Computed values

LDA predicts that Li4H3I (space group Pm-3m) has a shear modulus (Hill average) of 20.86 GPa, a Young's modulus (Hill average) of 50.28 GPa, a highest zone-centre vibration of the computed cell of 621.9 cm⁻¹, a Poisson's ratio (Hill average) of 0.205, a longitudinal speed of sound in a polycrystal of 5.053 km/s and a transverse speed of sound in a polycrystal of 3.076 km/s.

PBEsol gives zinc-blende GaP (space group F-43m) a shear modulus (Hill average) of 52.70 GPa, a Young's modulus (Hill average) of 130.9 GPa, an elastic constant C11 of 134.0 GPa, an elastic constant C12 of 59.83 GPa and an elastic constant C44 of 66.66 GPa. Measurements on it find a shear modulus of 56.5 GPa, a Young's modulus of 142.9 GPa (zincblende, isotropic polycrystal average), a C11 of 141.2 GPa (zincblende, single crystal, 300 K, n-type, 1-8e16 cm-3), a C12 of 63 GPa (zincblende) and a C44 of 70.5 GPa (single crystal, 298 K).

PET-OMAD-S (machine-learned potential) predicts that TaW2 (space group I4/mmm) has a shear modulus (Hill average) of 94.71 GPa, a Young's modulus (Hill average) of 252.4 GPa, an elastic constant C11 of 379.3 GPa, an elastic constant C12 of 192.2 GPa, an elastic constant C13 of 189.0 GPa and an elastic constant C33 of 358.2 GPa.

LDA predicts that CuScO2 (space group R-3m) (lattice parameters set to CuGaO2 values) has a shear modulus (Hill average) of 33.85 GPa, a Young's modulus (Hill average) of 97.04 GPa, an elastic constant C11 of 317.4 GPa, an elastic constant C12 of 149.7 GPa and an elastic constant C13 of 189.9 GPa.

PET-OMAD-S (machine-learned potential) gives B2 LuZn (space group Pm-3m) a shear modulus (Hill average) of 37.11 GPa, a Young's modulus (Hill average) of 95.32 GPa, an elastic constant C11 of 105.1 GPa, an elastic constant C12 of 57.89 GPa, an elastic constant C44 of 50.24 GPa and a Poisson's ratio (Hill average) of 0.284.

PET-MAD-S 1.6 (machine-learned potential) predicts that Sn2GeSi (space group P-4m2) has a shear modulus (Hill average) of 24.26 GPa, a Young's modulus (Hill average) of 63.30 GPa, an elastic constant C11 of 91.91 GPa, an elastic constant C12 of 27.73 GPa, an elastic constant C13 of 42.79 GPa and an elastic constant C33 of 75.28 GPa.

LDA gives ordered LaAs0.75P0.25 (space group Pm-3m) a shear modulus (Hill average) of 44.63 GPa, a Young's modulus (Hill average) of 112.2 GPa, a highest zone-centre vibration of the computed cell of 184.6 cm⁻¹, an energy of mixing from LaP and LaAs in the Fm-3m structure of 5.376 meV/atom, a Poisson's ratio (Hill average) of 0.258 and a longitudinal speed of sound in a polycrystal of 4.724 km/s.

PBEsol predicts that ordered Mg0.75Zn0.25F2 (space group Immm) has a shear modulus (Hill average) of 46.71 GPa, a Young's modulus (Hill average) of 121.9 GPa, a highest zone-centre vibration of the computed cell of 513.2 cm⁻¹, an energy of mixing from MgF2 and ZnF2 in the P42/mnm structure of 1.334 meV/atom, a Poisson's ratio (Hill average) of 0.305 and a longitudinal speed of sound in a polycrystal of 6.775 km/s.